Calculated properties

Task: estimate the r2SCAN+rVV10 result for Y2AgTe(010) in Cmcm, #63.
Answer: surface energy σ 0.47 J/m²

Q: What does r²SCAN give for the (211) surface of HfZnAl in Imma?
A: The surface energy σ is 1.91 J/m².

Task: estimate the r2SCAN+U+rVV10 result for Ni7SnO16(01-12) in P-3m1, #164 (spin polarization neglected).
Answer: surface energy σ 1.83 J/m²

Q: What does r²SCAN give for the (21-31) surface of Ti2Si in P-62m?
A: The surface energy σ is 2.38 J/m².

Task: estimate the r²SCAN result for the (11-2) surface of Sm2PdGa3 in Cm.
Answer: surface energy σ 1.10 J/m²

Q: What does r2SCAN+rVV10 give for B2 ScCu(100)?
A: The surface energy σ is 1.93 J/m².

Q: What does r²SCAN give for Ba3Ag4Cd4(411) in Immm, #71?
A: The surface energy σ is 0.54 J/m².

Q: What does r²SCAN give for the (001) surface of Pd3Cu13 in Amm2?
A: The surface energy σ is 1.70 J/m².

Task: estimate the r2SCAN+rVV10 result for MgZnO2(110) in Pna21, #33.
Answer: surface energy σ 1.48 J/m²

Q: What does r²SCAN give for Heusler Cu2ZrAl(311) in Fm-3m, #225?
A: The surface energy σ is 1.93 J/m².

Task: estimate the r²SCAN result for CaAgZn(31-2) in C2/m, #12.
Answer: surface energy σ 0.77 J/m²

Task: estimate the r2SCAN+rVV10 result for the (210) surface of La3Pt8Ga3 in Pnnm.
Answer: surface energy σ 1.51 J/m²